Calculated properties

- SiOCN glass (H atomic fraction 11%, model stoichiometry Si40O40N18C10H14), reaction Si-O + HBr → Si-Br + H-O of one molecule with one Si-O bond, transition state for one representative 1.62 Å bond, attacked Si coordinated to 3 O and 1 N, leaving O coordinated to 2 Si at 120° to that bond: r²SCAN+rVV10 (remark: the glass is a bond-switching model; the highest of 2 saddles; the attacked bond doesn't fully break; the search may have missed a lower form) imaginary normal-mode frequency with the remainder of the glass matrix immobilized 970 cm-1, distance of the departing oxygen atom from the attacked silicon atom 1.77 Å, r(Si_attacked–Br_molecule) 2.31 Å, Br(molecule)–H(transferred) distance 3.27 Å, separation between the departing oxygen and the hydrogen being transferred 1.20 Å
- amorphous GeS2, reaction Ge-S + HBr → Ge-Br + H-S of one molecule with one Ge-S bond, at one 2.22 Å bond picked as typical, with the attacked Ge bonded to 4 S, and the leaving S to 2 Ge at an angle of 106° to the bond, at the transition state: r²SCAN+rVV10 (remark: a learned potential made the glass; the highest of 2 saddles) imaginary normal-mode frequency with the remainder of the glass matrix immobilized 323 cm-1, distance of the departing sulfur atom from the attacked germanium atom 2.33 Å, r(Ge_attacked–Br_molecule) 3.52 Å, Br(molecule)–H(transferred) distance 2.40 Å, separation between the departing sulfur and the hydrogen being transferred 1.37 Å
- amorphous SiOₓ with x = 1.75 (modelled as Si40O70), reaction Si-O + H2 → Si-H + H-O of one molecule with one Si-O bond, at one 1.65 Å bond picked for a low transition state, with the attacked Si bonded to 2 O and 2 Si, and the leaving O to 2 Si at an angle of 146° to the bond, at the transition state: r²SCAN+rVV10 (remark: the glass is a bond-switching model) imaginary normal-mode frequency with the remainder of the glass matrix immobilized 969 cm-1, distance of the departing oxygen atom from the attacked silicon atom 1.87 Å, distance from the molecule-derived attacking H to the attacked Si site 1.73 Å, distance of the transferred hydrogen from the incoming molecule's attacking hydrogen 1.19 Å, separation between the departing oxygen and the hydrogen being transferred 1.10 Å
- densified amorphous SiO2, reaction Si-O + NH3 → Si-NH2 + H-O of one molecule with one Si-O bond, at one 1.64 Å bond picked for a low transition state, with the attacked Si bonded to 4 O, and the leaving O to 2 Si at an angle of 122° to the bond, at the transition state: r²SCAN+rVV10 (remark: the glass is a bond-switching model) imaginary normal-mode frequency with the remainder of the glass matrix immobilized 481 cm-1, distance of the departing oxygen atom from the attacked silicon atom 2.37 Å, r(Si_attacked–N_molecule) 1.83 Å, N(molecule)–H(transferred) distance 1.16 Å, separation between the departing oxygen and the hydrogen being transferred 1.32 Å
- SiBCN glass (H atomic fraction 8%, model stoichiometry Si28B24N54C8H10), reaction B-C + CH3OH → B-OCH3 + H-C of one molecule with one B-C bond, at one 1.6 Å bond picked as typical, with the attacked B bonded to 2 N and 1 C, and the leaving C to 2 B and 2 Si at angles of 92°, 118° and 121° to the bond, at the transition state: r²SCAN+rVV10 (remark: the glass is a bond-switching model) imaginary normal-mode frequency with the remainder of the glass matrix immobilized 1183 cm-1, distance of the departing carbon atom from the attacked boron atom 1.92 Å, r(B_attacked–O_molecule) 1.53 Å, O(molecule)–H(transferred) distance 1.23 Å, separation between the departing carbon and the hydrogen being transferred 1.35 Å
- hydrogenated amorphous silicon carbide (SiC:H) with 42% H (modelled as Si40C44H60), reaction Si-C + CH3OH → Si-OCH3 + H-C of one molecule with one Si-C bond, at one 1.89 Å bond picked for a low product, with the attacked Si bonded to 4 C, and the leaving C to 1 H and 3 Si at angles of 84°, 113° and 116° to the bond, at the transition state: r²SCAN+rVV10 (remark: the glass is a bond-switching model) imaginary normal-mode frequency with the remainder of the glass matrix immobilized 316 cm-1, distance of the departing carbon atom from the attacked silicon atom 2.46 Å, r(Si_attacked–O_molecule) 1.94 Å, O(molecule)–H(transferred) distance 1.01 Å, separation between the departing carbon and the hydrogen being transferred 1.92 Å
- borosilicate glass with four B to 15 Si (modelled as Si30B8O72), reaction B-O + HCl → B-Cl + H-O of one molecule with one B-O bond, at one 1.36 Å bond picked as typical, with the attacked B bonded to 3 O, and the leaving O to 1 B and 1 Si at an angle of 143° to the bond, at the transition state: r²SCAN+rVV10 (remark: the glass is a bond-switching model; the highest of 2 saddles) imaginary normal-mode frequency with the remainder of the glass matrix immobilized 468 cm-1, distance of the departing oxygen atom from the attacked boron atom 1.52 Å, r(B_attacked–Cl_molecule) 2.30 Å, Cl(molecule)–H(transferred) distance 1.69 Å, separation between the departing oxygen and the hydrogen being transferred 1.10 Å
- porous organosilicate glass (SiCOH) with a CH3:Si ratio of 2:3 (Si27C18O45H54 model), reaction Si-CH3 + HBr → Si-Br + CH4 of one molecule with one Si-CH3 bond, at one 1.84 Å bond picked for a low product, with the attacked Si bonded to 3 O and 1 C, and the leaving C to 3 H and 1 Si at angles of 110°, 111° and 111° to the bond, at the transition state: r²SCAN+rVV10 (remark: the glass is a bond-switching model) imaginary normal-mode frequency with the remainder of the glass matrix immobilized 137 cm-1, distance of the departing carbon atom from the attacked silicon atom 2.40 Å, r(Si_attacked–Br_molecule) 3.37 Å, Br(molecule)–H(transferred) distance 2.25 Å, separation between the departing carbon and the hydrogen being transferred 1.17 Å
- phosphosilicate glass (PSG) with P:Si = 1:8 (Si32P4O74 model), reaction P-O + HBr → P-Br + H-O of one molecule with one P-O bond, at the saddle point for cleavage of one representative 1.56 Å bond between the attacked P, bound to 4 O, and the leaving O, bridging 1 P and 1 Si at 127°: r²SCAN+rVV10 (remark: the glass is a bond-switching model; other bonds change too; the highest of 2 saddles; a higher saddle may lie on the way) imaginary normal-mode frequency with the remainder of the glass matrix immobilized 165 cm-1, distance of the departing oxygen atom from the attacked phosphorus atom 2.21 Å, r(P_attacked–Br_molecule) 2.21 Å, Br(molecule)–H(transferred) distance 3.87 Å, separation between the departing oxygen and the hydrogen being transferred 1.59 Å
- amorphous-phase Ta3N5, reaction Ta-N + HBr → Ta-Br + H-N of one molecule with one Ta-N bond, at the saddle point for a chosen 2.12 Å Ta–N bond whose attacked Ta is bonded to 6 N and whose leaving N is bonded to 4 Ta at 88°, 99° and 171° to it: r²SCAN+rVV10 (remark: a learned potential made the glass; other bonds change too; leaves out any barrier to the bond's final parting) imaginary normal-mode frequency with the remainder of the glass matrix immobilized 811 cm-1, distance of the departing nitrogen atom from the attacked tantalum atom 2.26 Å, r(Ta_attacked–Br_molecule) 2.53 Å, Br(molecule)–H(transferred) distance 1.52 Å, separation between the departing nitrogen and the hydrogen being transferred 1.70 Å